Calculated properties

With transition-state theory on rev-vdW-DF2//r²SCAN+rVV10, we obtain for the reaction [C6H6N]* + Ru(tmm)(CO)3 → [C6H6N]Ru(tmm)(CO)2* + CO (Ru(tmm)(CO)3 = tricarbonyl(trimethylenemethane)ruthenium) at a full inhibitor layer of aniline (bound by aniline → C6H6N* + H*; 1.7 per nm²), less one molecule per cell, on bare amorphous HfO2 substrate (lateral cell area 1.19 nm², under 10 Pa of gas) (remark: not checked against measurements; an unconfirmed saddle; one patch of a glass that a learned potential made; the reference layer relaxed to a lower form; with estimated vibrations) a log10 of the rate constant of the reaction from the adsorbed state in s⁻¹ (250 °C) of -2.3.
Calculations on H2O adsorbed on a full inhibitor layer of diethyl sulfide (bound by Et2S → C2H5S* + C2H5*; 2.5 per nm²) on bare Ru(0001) surface (lateral cell area 1.57 nm², under 10 Pa of gas) with transition-state theory on rev-vdW-DF2//r²SCAN+rVV10 (remark: r2SCAN+rVV10 missed its lab check on layers' densities and losses; the reference surface relaxed to a lower form) yield a log10 of the equilibrium fractional coverage by the intact molecule, ignoring reactions (250 °C) of -8.9.
With rev-vdW-DF2//r²SCAN+rVV10, we obtain for H2 adsorbed on methylated amorphous SiO2 (a model of SiOCH), with 2.8 Si-CH3 and 1.4 OH per nm², carrying the product of O-H* + Mo(cht)(CO)3 → O-Mo(CO)3(cht·H)* (cell footprint 1.45 nm²) (remark: not checked against measurements; one patch of a glass that a learned potential made; the precursor's own reaction is doubtful; the slab may have a lower form) a molecular adsorption energy (negative if bound) of -0.08 eV.
With r²SCAN+rVV10, we obtain for trichloro(cyclopentadienyl)hafnium adsorbed on a full inhibitor layer of butanethiol (bound by BuSH → C4H9S* + ½ H2; 6.1 per nm²) on bare W(110) (1.48 nm² cell) (remark: not checked against measurements) a molecular adsorption energy (negative if bound) of -0.32 eV.
Calculations on the reaction Hf(NMe2)4 → Hf(NMe2)3* + NMe2* (Hf(NMe2)4 = tetrakis(dimethylamido)hafnium) at a full inhibitor layer of butanoic acid (bound by nPrCOOH → C4H7O2* + ½ H2; 6.1 per nm²) on bare Cu(111) surface (cell footprint 1.48 nm²) with rev-vdW-DF2//r²SCAN+rVV10 (remark: not checked against measurements; a lower path may exist; a structure isn't fully relaxed; from a constrained structure, not a true saddle; the inhibitors move aside, over an unknown barrier) yield a transition-state energy (relative to the separated reactants) of 5.89 eV and an activation barrier (from the adsorbed state) of 6.40 eV.
Calculations on the reaction O-H* + Ru(tmm)(CO)3 → O-Ru(CO)3(tmm·H)* (Ru(tmm)(CO)3 = tricarbonyl(trimethylenemethane)ruthenium) at a full inhibitor layer of butanethiol (bound by BuSH + OH* → C4H9S* + H2O; 4.1 per nm²), less one molecule per cell, on amorphous MoO3 with 4.1 OH/nm² (model of the native oxide on Mo) (lateral cell area 1.46 nm², under 10 Pa of gas) with transition-state theory on HSE06-D3(BJ)//r²SCAN+rVV10 (remark: not checked against measurements; from a constrained structure, not a true saddle; one patch of a glass that a learned potential made; the product can fall back, so it assumes a further step that takes 1 s; with estimated vibrations) yield a log10 of the net rate per site in s⁻¹, ignoring competing reactions (150 °C) of -16.8, a log10 of the net rate per site in s⁻¹, ignoring competing reactions (250 °C) of -13.7 and a log10 of the net rate per site in s⁻¹, ignoring competing reactions (350 °C) of -12.8.
Calculations on bis(ethylcyclopentadienyl)ruthenium adsorbed on Mo(110), with half a layer of O in threefold hollows (2×1) (1.12 nm² cell) with r²SCAN+rVV10 (remark: not checked against measurements) yield a molecular adsorption energy (negative if bound) of -1.14 eV.
With transition-state theory on rev-vdW-DF2//r²SCAN+rVV10, we obtain for the reaction [C3H4F3S]* + Ru(tmm)(CO)3 → [C3H4F3S]Ru(tmm)(CO)2* + CO (Ru(tmm)(CO)3 = tricarbonyl(trimethylenemethane)ruthenium) at a full inhibitor layer of CF3C2H4SH (bound by CF3C2H4SH → C3H4SF3* + ½ H2; 5.6 per nm²), less one molecule per cell, on bare TiN(100) (1.78 nm² cell, gas at 10 Pa) (remark: not checked against measurements; from a constrained structure, not a true saddle; its electronic state is in doubt; with estimated vibrations) a log10 of the rate constant of the reaction from the adsorbed state in s⁻¹ (250 °C) of -34.2.